DFT results

According to DFT-r2SCAN, Si on Hf's site next to interstitial N in monoclinic HfO2 [P21/c] (charge -1, on the O site with 4 Hf at 2.14 to 2.25 Å) (remark: such values missed their lab check) has an initial-state O 1s binding-energy shift from the perfect crystal (one atom 1.9 Å from the defect's centre) of 0.48 eV, an initial-state O 1s binding-energy shift from the perfect crystal (mean over 2 atoms 2.1 Å from the defect's centre) of 0.48 eV, an initial-state O 1s binding-energy shift from the perfect crystal (one atom 2.4 Å from the defect's centre) of 0.50 eV, an initial-state O 1s binding-energy shift from the perfect crystal (one atom 2.5 Å from the defect's centre) of -0.98 eV, an initial-state O 1s binding-energy shift from the perfect crystal (one atom 2.6 Å from the defect's centre) of -0.84 eV and an initial-state O 1s binding-energy shift from the perfect crystal (one atom 2.8 Å from the defect's centre) of -0.85 eV.

At the DFT-r2SCAN level, a H interstitial defect paired with a Sn substitutional on Si in α-quartz O2Si [P3221, no. 154] (q = -1) (remark: such values missed their lab check) shows an initial-state O 1s binding-energy shift from the perfect crystal (one atom 4.2 Å from the defect's centre) of -0.65 eV and an initial-state O 1s binding-energy shift from the perfect crystal (one atom 4.4 Å from the defect's centre) of -0.53 eV.

According to DFT-r2SCAN, a Mg substitutional on Al paired with a C substitutional on Al in α-Al2O3 (q = 0) (remark: such values missed their lab check) has an initial-state O 1s binding-energy shift from the perfect crystal (one atom 3.9 Å from the defect's centre) of -1.14 eV.